Simulation summary

At the PET-OMat-S (machine-learned potential) level, a (100)-oriented surface of InGa₃Al₂As₆ (indium gallium aluminum arsenide) [C2] (18.2 Å film) shows a γ_surf of 0.6 J/m^2. At the r²SCAN+D3(BJ)-ATM level, BeZn₄S₅ (beryllium zinc sulfide) [R3m] shows a hole conductivity effective mass (directional harmonic mean) of 0.459 m_e. According to PBEsol, a (001)-oriented surface of MnRhP (manganese rhodium phosphide) [Pnma] (7.0 Å film) has a density of states within about 0.2 eV of the Fermi energy of 0.559 states/eV per atom, a spin polarization P close to the Fermi level of -6.69 % and a largest local spin magnetic moment μ_spin of 3.388 μ_B. According to r2SCAN, Si substituting for Al (site 2 of 3) in Sr2AuAg3Al4 [C222] (1 in 12) has a density of states within about 0.4 eV of the Fermi energy of 0.423 states/eV per atom. According to HLE17, a (010)-oriented surface of Ir-Pt compound Ir₂Pt [Cmcm] (11.6 Å film) has a computed band gap of 0.0 eV. At the PET-MAD-S 1.6+D3(BJ) (machine-learned potential) level, RaSr2F6 [I4/mmm] shows a volume per atom of 18 Å^3/atom. At the r²SCAN+SOC level, the (101) surface of Sc3Pt2In [P4/mmm] (6.3 Å film) shows a computed band gap of 0.0 eV. According to r2SCAN, a neutral Rh-on-V antisite in Sc2VRh5B2 [P4/mbm] (40-atom cell) has a density of states within about 0.4 eV of the Fermi energy of 0.500 states/eV per atom, a spin polarization P close to the Fermi level of 19.06 %, a total spin moment per cell of 3.919 μ_B and a largest local spin magnetic moment μ_spin of 1.489 μ_B. At the MS0 level, a neutral Cu vacancy (V_Cu) (next to 4 Ag and 8 Cu) in Pt-Ag-Cu compound PtAgCu₆ [P4/mmm] (32-atom cell) shows a density of states within about 0.4 eV of the Fermi energy of 0.309 states/eV per atom. At the r2SCAN level, an In dopant on a Si site (In_Si) in Hf₅Si₃ (hafnium silicide) [P6₃/mcm] (1 in 12) shows a ΔE_sub of 1.9 eV. According to LDA, Si substituting for Al (site 3 of 4) in Ca3YAl8 [P3m1] (1 in 24) has a density of states within about 0.4 eV of the Fermi energy of 0.524 states/eV per atom. According to r2SCAN, Pb substituting for Bi in a sheet of NiBi2F8 (1 in 6) (remark: not the ground state) has an electron affinity (EA) of 7.5 eV. According to PBEsol, Ru substituting for Nb in fergusonite LaNbO4 [C2/c] (25% Ru) has a total spin moment per cell of 1 μ_B and a largest local spin magnetic moment μ_spin of 0.504 μ_B. According to vdW-DF-cx, a neutral Sr vacancy (V_Sr) in SrLaRh₂N₂ (strontium lanthanum rhodium nitride) [P4̄m2] (24-atom cell, from the pure elements) (remark: doubtful: it includes the strain energy of another functional's geometry) has a formation energy of 4.7 eV. According to MS0, a (010)-oriented surface of Ru-Sn compound RuSn₄ [Ccce] (11.8 Å film) has a density of states within about 0.2 eV of the Fermi energy of 0.707 states/eV per atom. According to PBEsol, Ti3Rh6FeCo2 [C2/m] (remark: not the ground state) has a B0 of 238 GPa.